DFT results

r2SCAN+SOC predicts that RuAl2 (I4/mmm) (remark: The undoped crystal's own electrons and holes change the coefficient by 10 μV/K or more up to 10¹⁹ per cm³ at 300 K, up to 10²⁰ at 600 K and up to 10²⁰ at 900 K, and the second set's often at heavier doping and lower temperature too. Those values hang on the overlap, and on giving electrons and holes the same relaxation time. HSE06 gives these bands a gap of 0.45 eV) has an intrinsic Seebeck coefficient along the a axis at 300 K of 20 μV/K, an intrinsic Seebeck coefficient along the a axis at 600 K of 33 μV/K, an intrinsic Seebeck coefficient along the a axis at 900 K of 48 μV/K, an intrinsic S_cc(300 K) of 66 μV/K, an intrinsic S_cc(600 K) of 73 μV/K and an intrinsic S_cc(900 K) of 81 μV/K.